Computed values

In experiments on RbBr (Fm-3m) at ambient pressure, the band gap is 7.7 eV (single crystal). With LDA, we obtain for rock-salt RbBr in Fm-3m (at 2 GPa) a computed band gap of 4.1 eV.